According to rev-vdW-DF2, the band of the antisymmetric deformation of CH3 bonded to Ga (4 modes per cell) at the reacting site after the step O-H* + GaMe3 → O-GaMe2* + CH4 on low-cristobalite SiO₂(101) (single-silanol coverage: 4.9 nm⁻²) (cell area 1.6 nm²) (remark: such values missed their lab check in r2SCAN+rVV10; the product may have lower forms) has a harmonic wavenumber (intensity-weighted mean) of 1406 cm-1. According to r2SCAN+rVV10, the band of the symmetric Si-H stretch of SiH2 bonded to two Ge (one mode per cell) at the reacting site after the step SiH2(g) → SiH2* (at neighbouring atoms of two dimers in one row (bare Ge and bare Ge)) on bare Si(001)-2×1 (cell area 2.4 nm²) (remark: the product may have lower forms) has a harmonic wavenumber of 2154 cm-1, an anharmonic wavenumber (Morse estimate) of 2074 cm-1 and a harmonic wavenumber with D in place of H of 1541 cm-1. According to PBEsol at r2SCAN's lattice, the complex formed by a B-on-C substitution and O in an interstitial position (B_C–Oᵢ) in 4H-carborundum (P6₃mc, No. 186) (4H polytype, charge +1, Cs symmetry, local vibrational mode: the highest of 4, mainly a stretch of O-B) has a harmonic wavenumber of 1206 cm-1. At the HSE06 at r2SCAN's lattice level, the complex formed by a Lu-on-Hf substitution and a Si-on-Hf substitution (Lu_Hf–Si_Hf) in baddeleyite-type hafnium(IV) oxide (charge -1, C1 symmetry, local vibrational mode: the 2nd highest of 2, mainly a stretch of O-Si) (remark: its lab check passed, but had no case like this; may lie within the host's longitudinal optical band) shows a harmonic wavenumber of 869 cm-1. At the r²SCAN level, B on Si's site next to Hf on Si's site in β-Si3N4 (P63/m) (charge 0, C1 but nearly Cs symmetry, local vibrational mode: the 3rd highest of 3, mostly of atoms other than the defect's B, in a phonon gap) (remark: its lab check passed, but had no case like this; may lie within the host's longitudinal optical band) shows a harmonic wavenumber of 753 cm-1 and a harmonic wavenumber (¹⁰B in place of ¹¹B at the defect's B) of 755 cm-1.